Calculated properties

1. RuNbO4 in No. 65: r²SCAN density of states within about 0.2 eV of the Fermi energy 0.516 states/eV per atom, spin polarisation near the Fermi level -69.18 %, maximum local spin moment 0.842 Bohr magnetons
2. ScIn2N3 in No. 36, uniaxial [001] strain of +0.5%: r²SCAN longest In–neighbour distance in the first coordination sphere 2.181 Å, average transverse strain -0.158 %
3. ordered Si0.5Ge0.5 in No. 194: r²SCAN ΔEf 0.47 eV/atom
4. Co2OS in No. 115, FM state: PW91 calculated band gap 0.00 eV
5. BaNa2S2 in No. 164: GGA-PBE average volume per atom 27.4 A^3/atom
6. 3R-calcium disilicide in No. 166, -2.4% isotropic strain within the (0001) plane: PET-OMat-S (machine-learned potential) energy difference ΔE with respect to the unstrained lattice 13.23 meV atom⁻¹, average of the two in-plane principal stresses (tension taken as positive) -4.103 GPa
7. Na4FeB2O6 in No. 58: PBE+U net magnetic moment μ 0.31 μB/atom
8. Sc2GeSiO7 in No. 8: revTPSS calculated band gap 4.60 eV